amorphous InGaZnO4, In atom (with a share of the trapped electrons; neighbours O at 2.14, 2.17, 2.19, 2.21 and 2.24 Å; nearest metal Ga at 2.74 Å; 4.63 Å from the defect) at interstitial H (charge -1; as a hydroxyl; nearest metals Ga at 2.5 Å, Ga at 2.7 Å, In at 2.8 Å, Ga at 3.2 Å and Zn at 3.2 Å) | HSE06 ΔSCF on r2SCAN geometries (remark: not checked against measurements; a learned potential made the glass; it may ionize in a larger cell; metals trap two of the electrons, and in HSE06 such forms are almost never as stable as charge +1; includes a lasting rearrangement of the glass; without the cell's charged background, about 0.2 eV higher per unit of positive charge) | core-level In 3d binding-energy shift (relative to its element's mean in the defect-free film): -0.64 eV